Q: What does r2SCAN meta-GGA give for CrNiO3 [R-3]?
A: The largest on-site spin moment is 2.530 Bohr magnetons.

Task: estimate the DFT (PBE) result for CoPdGa [Pnma].
Answer: largest on-site spin moment 1.000 Bohr magnetons